CsRbNa2Cd2O4 (space group Cm) was studied in r2SCAN+D3(BJ), where its cell volume per atom equals 18.6 Å3/atom.

Within PET-OMat-S (machine-learned potential), ordered Cd1.5Zn0.5In (space group P4/mmm) (remark: doubtful: it relaxed to a cell whose proportions differ from the given one's by over 8%) is found to have a cell volume per atom of 23.4 Å3/atom.